DFT results

## thortveitite-type indium disilicate, +1.6% [001] uniaxial strain
PET-OMAD-S (machine-learned potential) results
E_strain: 1.301 meV/atom
uniaxial stress σ (positive in tension): 2.220 GPa

## CaSnO3 [R-3], +0.75% shear strain between [0001] and [1-100]
PBEsol results
E_strain: 0.141 meV/atom
shear stress τ: 0.423 GPa

## ordered Sn0.4Ge0.6Se0.4Te0.6 [Imm2], -1.5% [001] uniaxial strain
PET-OMat-S (machine-learned potential) results
E_strain: 0.495 meV/atom
uniaxial stress σ (positive in tension): -0.387 GPa

## HgZn3S3Te [R3m], -1.6% biaxial strain in the (0001) plane
N12 results
E_strain: 4.487 meV/atom
average of the two in-plane principal stresses (tension taken as positive): -1.804 GPa